r2SCAN on HSE06 geometries predicts that Pt substituting for Ga (PtGa) in wurtzite GaN (charge +1, spin 1, about Cs symmetry, nucleus: Ga with 4 N at 1.93 to 1.96 Å, 3.22 Å from the atom with the most spin) (remark: the ground state is unsure; the isotropic part lacks core polarization; in a test radical the isotropic part was over 25% off the all-electron value) has an isotropic hyperfine parameter a(⁶⁹Ga) of -20.6 MHz and a b(⁶⁹Ga) (axial hf term, A∥ = a + 2b) of 0.74 MHz.

HSE06 predicts that a Mg–vacancy defect pair (MgHf–VO) in ordered Hf0.5Zr0.5O2 (space group Pc, monoclinic) (an ordered alloy, in its lowest form at each charge) (remark: the supercell may bias an open shell's anisotropy; a doubtful electronic state; not checked against measurements) has a hydrostatic strain-induced shift in formation energy for charge state q = -1 at ΔV/V = -1.5%, with E_F at the valence band maximum of 4 meV, a hydrostatic strain-induced shift in formation energy for charge state q = -1 at ΔV/V = +1.5%, with E_F at the valence band maximum of -16 meV, a formation energy at -2% (001) biaxial strain relative to the unstrained crystal, charge state -1, Fermi level at the valence band maximum of -133 meV, a formation energy at +2% (001) biaxial strain relative to the unstrained crystal, charge state -1, Fermi level at the valence band maximum of 2 meV, a formation energy change ΔE_form at the VBM for defect charge -1 (uniaxial stress ∥ [100], -1% strain) of -48 meV and a formation energy change ΔE_form at the VBM for defect charge -1 (uniaxial stress ∥ [100], +1% strain) of 35 meV.

r2SCAN+rVV10 predicts that the etch step Cl2(g) → Cl (held as an anion, near the surface but with no covalent bond to it) + Cl (on the site's neighbour Si and the site's own Si), with the surface's Si-Si (the named bond) parted (the first reaction of Cl2 near the Si-Si back bond of (*Ge)(*Si)SiCl2; once the site has reacted with 1 Cl2; Ge in place of one of the site's Si neighbours) on Cl-Si(100) surface (2×1, 1 Cl on each dimer atom) (1.18 nm² cell) (remark: includes the strain of a crowded layer) has an outward dipole moment of the cell at the TS relative to the unreacted surface of 0.01 e Å, a Hirshfeld charge on the reacting Si atom at the transition state of 0.19 e and a dipole change Δμ per cell along the outward surface normal (adsorbed-product state minus starting surface) of -0.59 e Å.

rev-vdW-DF2 predicts that CHOH(ads) on Rh(211) with an initial acetylacetonate coverage of 1.7 per nm² (1.78 nm² cell, acac: acetylacetonate) has a net Bader charge of the adsorbate of -0.11 e, an adsorption-induced work function change of 0.02 eV and a highest harmonic wavenumber of the adsorbate of 3188 cm^-1.